{"formula": "NiCp(NO) adsorbed on Ni-terminated δ-Ni2Si(100) (axes b < a < c)", "xc": "detailed balance with unit sticking on RPBE//rev-vdW-DF2", "remark": "the same calculation in rev-vdW-DF2 missed its lab check on binding energies", "log10 k_des (s⁻¹) at 200 °C": 3.6, "log10 k_des (s⁻¹) at 300 °C": 6.0, "log10 k_des (s⁻¹) at 400 °C": 7.7}